Computed values

- (111) WIr<sub>3</sub> surface in Pm-3m, no. 221, 4.5 Å film: r²SCAN workfunction 5.28 eV
- MgLa<sub>2</sub>Pd<sub>3</sub>As<sub>4</sub> in P-4m2, no. 115, Cd substitutional on Mg (Cd<sub>Mg</sub>), 1 in 4: r²SCAN length of lattice vector a 4.436 Å, c-axis length 10.38 Å, average distance from the dopant site to its 4 nearest neighbors 2.722 Å, relative variation of the volume per atom 0.389 %
- Ge2Sb4S3Te5 in Cm, In substituting for Ge (site 2 of 2), 1 in 6: rVV10 calculated occupied-unoccupied gap 0.000 eV
- HfIrCoIn in F-43m: SevenNet-l3i5 (machine-learned potential) lowest optical phonon frequency at Γ (imaginary shown as negative) 55.74 cm⁻¹